DFT results

DFT (r2SCAN) predicts that AlRu5Sc6 [Immm] has a 3d-projected local density of states at the Fermi level per eV per scandium atom of 0.31, a 4d-projected local density of states at the Fermi level per eV per ruthenium atom of 0.25 and a 3p-projected local density of states at the Fermi level per eV per aluminum atom of 0.35. DFT (r2SCAN) predicts that CoZr6Ge2 [P-62m] has a L* of 78, a CIE a* of -2, a color parameter b* of 3 and a CIELAB chroma C* of 4. DFT (r2SCAN) gives Ga3IrRh2Ti3 [P-62m] an average Bader volume per Ti atom of 10.0 Å³, an average Bader volume per Rh atom of 20.4 Å³, an average Bader volume per Ir atom of 20.9 Å³ and an average Bader volume per Ga atom of 14.1 Å³. r2SCAN+U predicts that KBaPuBr6 [P42nm] has a depth of the opposite-spin VBM below the overall VBM of 0.81 eV and a fully spin-polarised energy range at the bottom of the conduction band of 1.70 eV.